First-principles data

Calculations on an O atom (bonded to 4 In at 2.15 to 2.39 Å) in amorphous In2O3 (a-In2O3) (quenched structure 4, no defects) with r²SCAN (remark: such values missed their lab check; a learned potential made the glass) yield a quadrupole coupling C_Q of ¹⁷O of 3.28 MHz and a field-gradient asymmetry η of 0.40.